First-principles data

According to LDA + Kubo-Greenwood on PBEsol geometries, amorphous-phase Co35W65 (melt-quenched, begun with parallel moments, atoms at rest) (remark: the same calculation in PBEsol missed its lab check on glasses; not fully relaxed; a learned potential made the glass) has a ρ_res of the spin channel aligned with the starting moments alone of 240 μΩ·cm and a ρ_res of the spin channel opposite to the starting moments alone of 240 μΩ·cm.
According to PBEsol + Kubo-Greenwood, amorphous-phase Ni54Al36N10 (melt-quenched, begun with parallel moments, atoms at rest) (remark: this method missed its lab check on glasses; a learned potential made the glass) has a ρ_res of the spin channel aligned with the starting moments alone of 290 μΩ·cm and a ρ_res of the spin channel opposite to the starting moments alone of 290 μΩ·cm.